DFT results

[r2SCAN+rVV10//rev-vdW-DF2] elementary step Mo(CH2CHCHCH2)2(CH2CHCCH2)* + * → Mo(CH2CHCHCH2)2* + CH2CHCCH2* on Mo(110) (remark: this method puts whole depositions too far uphill): reaction energy with each species adsorbed separately = -0.89 eV
[RPBE//rev-vdW-DF2] the reaction RuCl2(CO)3* + AlH3* → RuCl(CO)3* + AlH3Cl* on Ru(0001) (remark: this method puts whole depositions too far uphill): reaction energy with each species adsorbed separately = -1.29 eV